First-principles data

Task: estimate the transition-state theory on HSE06-D3(BJ)//r2SCAN+rVV10 result for the reaction O-H* + HfCp(OMe)3 → O-Hf(C5H5)(OMe)2* + MeOH (HfCp(OMe)3 = (cyclopentadienyl)trimethoxohafnium) on native oxide of molybdenum, modeled as amorphous MoO3 with 4.1 OH per nm² (supercell area 1.46 nm², p_gas = 10 Pa) (remark: r2SCAN+rVV10 missed its lab check on sticking probabilities; an upper limit; from a constrained structure, not a true saddle; one patch of a glass that a learned potential made; with estimated vibrations).
Answer: log10 of the reaction probability per collision (250 °C) -1.1